{"formula": "amorphous SiO2 with 4.1 OH per 100 Å² of surface", "case": "N,N-dimethylaniline adsorbed, surface cell area 1.45 nm², p = 10 Pa", "xc": "transition-state theory on r2SCAN+rVV10", "remark": "not checked against measurements; one patch of a glass that a learned potential made; the slab has a lower form", "base-10 logarithm of the equilibrium fractional coverage of the intact adsorbate at 250 °C, without reactions": -3.8}